Calculated properties

At the r2SCAN with HSE06 band edges level, the Nb3Te–Ge(111) interface (remark: this method failed its lab check) shows an electron barrier of 0.49 eV and a hole barrier of 0.16 eV.